First-principles data

* NiP₃Si₂ (Imm2, orthorhombic), uniaxially strained by +3% along [001]: DFT-LDA density of electronic states g(E) within roughly 0.2 eV on either side of the Fermi level 0.215 states/eV per atom